Within r2SCAN+U+rVV10, BiMnCl6 [C2, monoclinic] is found to have an energy above the ground-state hull of 31 meV per atom, a mass density of 3.67 g/cm³ and a formation energy with SOC of -1.114 eV atom⁻¹.
Within HSE06, titanium substituting for hafnium neighboring yttrium substituting for hafnium in HfZrO4 [Pc, monoclinic] (ordered mixed crystal) (remark: shallow levels aren't counted) is found to have a lowest stable charge state q_min of -3 e.